CrB-type NbB | DFT (r2SCAN) | E_form -0.9 eV/atom
Na4Fe(As3O9)2·4H2O (space group P-1) | r2SCAN+U | E_form -1.5 eV/atom
ScTe5 (space group Cmcm) | DFT (r2SCAN) | E_form -0.5 eV/atom
TlPdF6 (space group C2/c) | r2SCAN+rVV10 | E_form -1.7 eV/atom
Al2Te3 (space group Cc) | hybrid DFT (HSE06) | E_form -0.6 eV/atom; vs experiment: Al2Te3 (phase not stated): formation enthalpy = -78 kcal/mol (298 K, combustion microbomb calorimetry)
La2YCo (space group Pnma) | DFT (r2SCAN) | E_form 0.0 eV/atom
Cs10Mo6N15 (space group R-3c) | hybrid DFT (HSE06) | E_form -0.4 eV/atom
NaZr3N4 (space group Pm-3m) | DFT (r2SCAN) | E_form -1.6 eV/atom